Simulation summary

1. hafnium niobium tungsten carbide Hf$_2$NbWC$_4$ (C2/m, No. 12): MACE-MPA-0 (machine-learned potential) heat of formation -0.67 eV per atom
2. intermetallic Cu$_3$Al$_4$ (R$\bar{3}$m, No. 166): r2SCAN+D3(BJ)-ATM heat of formation -0.10 eV per atom